Cs3GeSe3 (C2/c, monoclinic) was studied in r2SCAN+rVV10, where its C46 equals 1.5 GPa.
Bi2ZnPdO6 (R3) was studied in r²SCAN, where its C11 equals 206 GPa, its C12 equals 135 GPa, its C13 equals 68.9 GPa, its C33 equals 137 GPa, its C44 equals 39.5 GPa and its C14 equals 14.0 GPa.